Computed values

The tin-zinc pair (Sn$_{\mathrm{Si}}$–Zn$_{\mathrm{Si}}$) in diamond cubic silicon (space group Fd$\bar{3}$m, #227) (charge -2) was studied in DFT (r2SCAN) (remark: such values missed their lab check; one k-point can split like atoms by about 0.3 eV; the frozen core may make Si's shifts 10 to 20% too large), where its initial-state Si 2p core-level binding-energy shift relative to the perfect crystal, averaged over 3 atoms 2.9 Å from the defect center equals -1.25 eV, its initial-state Si 2p core-level binding-energy shift relative to the perfect crystal, averaged over 3 atoms 3.2 Å from the defect center equals -0.76 eV, its initial-state Si 2p core-level binding-energy shift relative to the perfect crystal, averaged over 5 atoms 4.0 Å from the defect center equals -0.61 eV and its initial-state Si 2p core-level binding-energy shift relative to the perfect crystal, averaged over 3 atoms 4.7 Å from the defect center equals -0.65 eV. The silicon-oxygen pair (Si$_{\mathrm{N}}$–O$_{\mathrm{i}}$) in β-silicon nitride (space group P6$_{3}$/m, #176) (charge -3, on the N site with 3 Si at 1.73 to 1.74 Å) was studied in DFT (r2SCAN) (remark: such values missed their lab check; the frozen core may make Si's shifts 10 to 20% too large), where its initial-state shift in Si 2p core-electron binding energy (ΔCEBE) from its perfect-crystal value, for a single atom 3.8 Å from the defect center equals -1.35 eV.